Ta11Cr (space group Cmmm, no. 65) was studied in PET-OMat-S (machine-learned potential) (remark: without LO-TO splitting), where its maximum zone-center phonon frequency (no LO-TO splitting) equals 183 cm^-1.